LAK run on 2H-SiC [P63mc] finished: theoretical E_g^dir = 4.943 eV; vs measured: SiC (cubic, F-43m): smallest direct gap 6.0 eV (300 K)
AM05 run on ScIn2AlO6 [R3] finished: theoretical E_g^dir = 2.704 eV
HSEsol run on rock-salt GaN finished: theoretical E_g^dir = 4.085 eV; vs measured: GaN (wurtzite, P63mc): band gap 3.4 eV (at Γ)
GW (G₀W₀@LDA) run on cassiterite (SnO₂) finished: theoretical E_g^dir = 2.258 eV; vs measured: band gap 3.5 eV (approximate)